{"formula": "VGaF6", "sg": "#148", "case": "biaxially strained by +0.75% in the (0001) plane", "xc": "LDA", "remark": "doubtful: it relaxed to a cell whose proportions differ from the given one's by over 8%", "lowest optical phonon at the zone centre (negative if imaginary) [cm⁻¹]": 169.8}
{"formula": "Cs2Na2ZrS3Se", "sg": "#1", "xc": "r²SCAN", "lowest optical phonon at the zone centre (negative if imaginary) [cm⁻¹]": 29.58, "mean electronic relative permittivity": 3.030, "long-wavelength refractive index (mean over directions)": 1.741}
{"formula": "ramsdellite titanium(IV) oxide", "case": "at 20 GPa", "xc": "HSE06", "lowest optical phonon at the zone centre (negative if imaginary) [cm⁻¹]": 159.3}
{"formula": "HfO2", "sg": "P42/nmc", "case": "+1.5% uniaxial strain along [001]", "xc": "r²SCAN", "lowest optical phonon at the zone centre (negative if imaginary) [cm⁻¹]": 56.23}
{"formula": "full-Heusler Co2FeAl", "case": "[111] axis strained uniaxially by +0.75%", "xc": "EAM (force field)", "lowest optical phonon at the zone centre (negative if imaginary) [cm⁻¹]": 188.7}
{"formula": "In2Ga2N3As", "sg": "Pmm2", "xc": "PET-OMat-S (machine-learned potential)", "lowest optical phonon at the zone centre (negative if imaginary) [cm⁻¹]": 62.64}
{"formula": "Pt3Pd3Ge2Si", "sg": "P-6", "xc": "PBEsol", "lowest optical phonon at the zone centre (negative if imaginary) [cm⁻¹]": 51.36, "resistivity from phonons at 300 K (in the basal plane) [μΩ cm]": 24.10, "resistivity from phonons at 300 K (along c) [μΩ cm]": 17.62, "electron-phonon coupling constant λ": 0.277, "electrons' mean free path at 300 K [nm]": 11.24}
{"formula": "ErPtP", "sg": "#216", "xc": "r²SCAN", "remark": "doubtful: the run may have ended in a false, metastable or unconverged electronic or spin state", "lowest optical phonon at the zone centre (negative if imaginary) [cm⁻¹]": -102.2}
{"formula": "Ta4AuIn3", "sg": "P4/mmm", "xc": "PBEsol", "lowest optical phonon at the zone centre (negative if imaginary) [cm⁻¹]": 40.92}
{"formula": "Mg2Zn3S4Se", "sg": "R3m", "case": "on the lattice of Mg2Cd3S4Se", "xc": "PET-OMAD-S (machine-learned potential)", "lowest optical phonon at the zone centre (negative if imaginary) [cm⁻¹]": 38.36}
{"formula": "Ag4S3O3", "sg": "#1", "case": "biaxially strained by -2% in the (100) plane", "xc": "r²SCAN", "lowest optical phonon at the zone centre (negative if imaginary) [cm⁻¹]": 80.86}
{"formula": "CdZn3Se3Te", "sg": "P3m1", "xc": "WC", "lowest optical phonon at the zone centre (negative if imaginary) [cm⁻¹]": 14.18}
{"formula": "La3Ga2", "sg": "#139", "case": "+3% biaxial strain in (001), no Poisson relaxation", "xc": "PBEsol", "lowest optical phonon at the zone centre (negative if imaginary) [cm⁻¹]": 43.20}
{"formula": "Zr3TiO8", "sg": "#215", "case": "biaxially strained by -0.8% in the (001) plane", "xc": "r²SCAN", "lowest optical phonon at the zone centre (negative if imaginary) [cm⁻¹]": 139.9, "mean electronic relative permittivity": 5.327, "long-wavelength refractive index (mean over directions)": 2.308, "birefringence (extraordinary less ordinary index)": -0.005}
{"formula": "Ta3Mo3Al2C4", "sg": "#164", "xc": "PBEsol", "lowest optical phonon at the zone centre (negative if imaginary) [cm⁻¹]": 54.96}
{"formula": "LaYAl2", "sg": "Amm2", "xc": "SevenNet-l3i5 (machine-learned potential)", "lowest optical phonon at the zone centre (negative if imaginary) [cm⁻¹]": 74.62}
{"formula": "Ba2FeAgO6", "sg": "#225", "xc": "HSE06", "remark": "not the ground state", "lowest optical phonon at the zone centre (negative if imaginary) [cm⁻¹]": -142.4}
{"formula": "CrB-type zirconium monosilicide", "case": "+2.4% strain along [010], no Poisson relaxation", "xc": "HSE06", "lowest optical phonon at the zone centre (negative if imaginary) [cm⁻¹]": 156.4}
{"formula": "wurtzite InAs", "sg": "P63mc", "case": "-1.6% uniaxial strain along [0001]", "xc": "PBEsol", "lowest optical phonon at the zone centre (negative if imaginary) [cm⁻¹]": 36.15}
{"formula": "PdCu2", "sg": "#12", "case": "at 8 GPa", "xc": "PET-OMat-S (machine-learned potential)", "lowest optical phonon at the zone centre (negative if imaginary) [cm⁻¹]": 114.7}
{"formula": "Au2C", "sg": "#194", "xc": "r²SCAN", "lowest optical phonon at the zone centre (negative if imaginary) [cm⁻¹]": -39.46}
{"formula": "η-Ti3N2", "sg": "R-3m", "case": "at 4.5 GPa", "xc": "PET-MAD-S 1.6 (machine-learned potential)", "lowest optical phonon at the zone centre (negative if imaginary) [cm⁻¹]": 173.3}
{"formula": "Y4Au3Li", "sg": "#123", "case": "biaxially strained by +1.2% in the (001) plane", "xc": "PET-OMat-S (machine-learned potential)", "lowest optical phonon at the zone centre (negative if imaginary) [cm⁻¹]": 33.18}
{"formula": "Ag4Al3", "sg": "#71", "case": "biaxially strained by -1% in the (001) plane", "xc": "PBEsol", "lowest optical phonon at the zone centre (negative if imaginary) [cm⁻¹]": 59.11}